DFT results

At the vdW-DF-cx level, NbW2MoS8 (P3m1) shows a density of states within about 0.4 eV of the Fermi level of 0.201 states/eV per atom.
According to DFT (r2SCAN), HfTaB2 (hafnium tantalum boride) (P4/mmm) has a density of states within about 0.4 eV of the Fermi level of 0.314 states/eV per atom.